First-principles data

Crystal & Space group & Theory & Result \\
\hline
Li5TcN4 & Pmmn, No. 59 & r²SCAN & average net Bader charge per Li atom 0.87 e; average net Bader charge per Tc atom 1.92 e; average net Bader charge per N atom -1.57 e \\
HfTi3C2S2 & P3m1, No. 156 & r²SCAN & average net Bader charge per Hf atom 1.85 e; average net Bader charge per Ti atom 1.66 e; average net Bader charge per C atom -2.08 e; average net Bader charge per S atom -1.33 e \\
YbSbI6 & C2, No. 5 & r2SCAN+rVV10 & average net Bader charge per Yb atom 1.75 e; average net Bader charge per Sb atom 1.07 e; average net Bader charge per I atom -0.47 e \\
ScZr & C2/m, No. 12 & r²SCAN & average net Bader charge per Sc atom 1.04 e; average net Bader charge per Zr atom -1.04 e \\
ReGa3 & P4_2/mnm, No. 136 & r²SCAN & average net Bader charge per Re atom -0.63 e; average net Bader charge per Ga atom 0.21 e \\
Ca3CdN & Pm-3m, No. 221 & r²SCAN & average net Bader charge per Ca atom 1.34 e; average net Bader charge per Cd atom -1.94 e; average net Bader charge per N atom -2.09 e \\
NiRh3B2 & C2/m, No. 12 & r²SCAN & average net Bader charge per Ni atom 0.18 e; average net Bader charge per Rh atom -0.13 e; average net Bader charge per B atom 0.11 e \\
Zr2Nb3W & R-3m, No. 166 & r²SCAN & average net Bader charge per Zr atom 1.24 e; average net Bader charge per Nb atom -0.30 e; average net Bader charge per W atom -1.58 e \\
La3AuO & Pnma & r2SCAN+rVV10 & average net Bader charge per La atom 1.19 e; average net Bader charge per Au atom -2.13 e; average net Bader charge per O atom -1.45 e \\
WRe3Be8 & P3m1, No. 156 & r²SCAN & average net Bader charge per W atom -0.93 e; average net Bader charge per Re atom -2.70 e \\
Pt4Ag & Immm & r²SCAN & average net Bader charge per Pt atom -0.07 e; average net Bader charge per Ag atom 0.28 e \\
Ce2H2I3Cl & P3m1, No. 156 & r2SCAN+rVV10 & average net Bader charge per Ce atom 1.83 e; average net Bader charge per H atom -0.60 e; average net Bader charge per I atom -0.58 e; average net Bader charge per Cl atom -0.72 e \\
HfZrTi & P6_3/mmc, No. 194 & r²SCAN & average net Bader charge per Hf atom 0.26 e; average net Bader charge per Zr atom -0.17 e; average net Bader charge per Ti atom -0.09 e \\
Rh4Pt3Sn & C2/m & r²SCAN & average net Bader charge per Rh atom -0.01 e; average net Bader charge per Pt atom -0.32 e; average net Bader charge per Sn atom 1.01 e \\
Hg2SnSe4 & I-4, No. 82 & r2SCAN+rVV10 & average net Bader charge per Hg atom 0.40 e; average net Bader charge per Sn atom 1.25 e; average net Bader charge per Se atom -0.51 e \\
RbMnSbCl6 & P312, No. 149 & r2SCAN+U+rVV10 & average net Bader charge per Rb atom 0.89 e; average net Bader charge per Mn atom 1.46 e; average net Bader charge per Sb atom 1.71 e; average net Bader charge per Cl atom -0.68 e \\